DFT results

With r²SCAN, we obtain for AmK3O4 in P2/c a site moments (Am) of 3.96 μB.
Calculations on CoNi6Zn3 in P21/m with r²SCAN yield a site moments (Co) of 1.98 μB.